At the DFT-PBE level, ordered SrZr<sub>0.5</sub>Ti<sub>0.5</sub>O<sub>3</sub> (No. 123) (P4/mmm ordering, 67% unlike pairs) (remark: doubtful: it includes the strain energy of another functional's geometry) shows an energy relative to the Fm-3m ordering of 13.30 meV atom⁻¹.
At the PET-OMat-S (machine-learned potential) level, Sr<sub>2</sub>FeOsO<sub>6</sub> (No. 123) (P4/mmm ordering, 67% unlike pairs) shows an energy relative to the Fm-3m ordering of 36.99 meV atom⁻¹.
At the PET-OMat-S (machine-learned potential) level, ScPb2SbO6 (P4/mmm) (P4/mmm order with 33% unlike pairs) shows an energy relative to the Fm-3m ordering of 65.75 meV atom⁻¹.
At the PW91 level, MnNi2Si (P42/mmc) (remark: not the ground state; doubtful: it includes the strain energy of another functional's geometry) shows an energy relative to the Fm-3m ordering of 87.33 meV atom⁻¹.
According to DFT-r2SCAN, ordered Ca<sub>3</sub>Sn<sub>0.5</sub>Ge<sub>0.5</sub>O (No. 123) (P4/mmm ordering, 33% unlike pairs) (remark: doubtful: it includes the strain energy of another functional's geometry) has an energy relative to the Fm-3m ordering of -3.625 meV atom⁻¹.
According to DFT-PBE, Cs<sub>2</sub>YAgCl<sub>6</sub> (No. 123) (P4/mmm ordering, 67% unlike pairs) (remark: doubtful: it includes the strain energy of another functional's geometry) has an energy relative to the Fm-3m ordering of 24.23 meV atom⁻¹.
At the DFT-HSE06 level, ordered Ba<sub>0.5</sub>Sr<sub>0.5</sub>TiO<sub>3</sub> (No. 123) (P4/mmm ordering, 33% unlike pairs) (remark: doubtful: it includes the strain energy of another functional's geometry) shows an energy relative to the Fm-3m ordering of -7.143 meV atom⁻¹.
At the TPSS level, LiAg<sub>2</sub>Al (No. 221) (remark: doubtful: it includes the strain energy of another functional's geometry) shows an energy relative to the Fm-3m ordering of 56.55 meV atom⁻¹.
At the RPBE+D3 level, Cs<sub>2</sub>AgBiBr<sub>6</sub> (No. 123) (P4/mmm ordering, 67% unlike pairs) (remark: doubtful: it includes the strain energy of another functional's geometry) shows an energy relative to the Fm-3m ordering of 28.61 meV atom⁻¹.
At the PW91 level, ordered W<sub>0.5</sub>Mo<sub>0.5</sub>O<sub>3</sub> (No. 123) (P4/mmm ordering, 33% unlike pairs) (remark: doubtful: it includes the strain energy of another functional's geometry) shows an energy relative to the Fm-3m ordering of -5.075 meV atom⁻¹.
According to DFT-PBE, Rb<sub>2</sub>ScAgBr<sub>6</sub> (No. 123) (P4/mmm ordering, 67% unlike pairs) has an energy relative to the Fm-3m ordering of 14.50 meV atom⁻¹.
According to DFT-PBE, BaPbSn<sub>2</sub>O<sub>6</sub> (No. 123) (P4/mmm ordering, 67% unlike pairs) has an energy relative to the Fm-3m ordering of 1.531 meV atom⁻¹.
According to PBE+D3, tetragonal LiCs2SbCl6 (P4/mmm) (P4/mmm-type order, 33% pairs of dissimilar atoms) has an energy relative to the Fm-3m ordering of 75.93 meV atom⁻¹.
At the DFT-PBEsol level, ordered Ba<sub>0.5</sub>Sr<sub>0.5</sub>ZrO<sub>3</sub> (No. 123) (P4/mmm ordering, 33% unlike pairs) shows an energy relative to the Fm-3m ordering of -3.371 meV atom⁻¹.
At the CHGNet 0.3.0+D3(BJ) (machine-learned potential) level, Cs<sub>2</sub>ScAgCl<sub>6</sub> (No. 123) (P4/mmm ordering, 33% unlike pairs) shows an energy relative to the Fm-3m ordering of 48.01 meV atom⁻¹.
At the PET-OMat-S (machine-learned potential) level, Ba<sub>2</sub>YNbO<sub>6</sub> (No. 123) (P4/mmm ordering, 33% unlike pairs) shows an energy relative to the Fm-3m ordering of 110.6 meV atom⁻¹.
According to DFT-PBEsol, Cs<sub>2</sub>AgSbCl<sub>6</sub> (No. 123) (P4/mmm ordering, 33% unlike pairs) has an energy relative to the Fm-3m ordering of 48.37 meV atom⁻¹.
According to DFT-PBE, Sr<sub>2</sub>TiSnO<sub>6</sub> (No. 123) (P4/mmm ordering, 33% unlike pairs) (remark: doubtful: it includes the strain energy of another functional's geometry) has an energy relative to the Fm-3m ordering of 10.88 meV atom⁻¹.
At the DFT-PBE level, ordered SrHf<sub>0.5</sub>Ti<sub>0.5</sub>O<sub>3</sub> (No. 123) (P4/mmm ordering, 67% unlike pairs) (remark: doubtful: it includes the strain energy of another functional's geometry) shows an energy relative to the Fm-3m ordering of 6.612 meV atom⁻¹.
At the PET-OMAD-S (machine-learned potential) level, Ba<sub>2</sub>ZrPbO<sub>6</sub> (No. 123) (P4/mmm ordering, 67% unlike pairs) shows an energy relative to the Fm-3m ordering of 6.863 meV atom⁻¹.
According to DFT-PBEsol, Ni2CuSn (P4/mmm) (P4/mmm order with 67% unlike pairs) (remark: doubtful: it includes the strain energy of another functional's geometry) has an energy relative to the Fm-3m ordering of 65.67 meV atom⁻¹.
According to B3LYP, Cs<sub>2</sub>AgYBr<sub>6</sub> (No. 123) (P4/mmm ordering, 67% unlike pairs) (remark: doubtful: it includes the strain energy of another functional's geometry) has an energy relative to the Fm-3m ordering of 32.18 meV atom⁻¹.
According to DFT-PBE, Cs<sub>2</sub>LiInBr<sub>6</sub> (No. 123) (P4/mmm ordering, 33% unlike pairs) has an energy relative to the Fm-3m ordering of 48.10 meV atom⁻¹.
According to DFT-PBEsol, Cs<sub>2</sub>LiLaCl<sub>6</sub> (No. 123) (P4/mmm ordering, 33% unlike pairs) (remark: doubtful: it includes the strain energy of another functional's geometry) has an energy relative to the Fm-3m ordering of 82.56 meV atom⁻¹.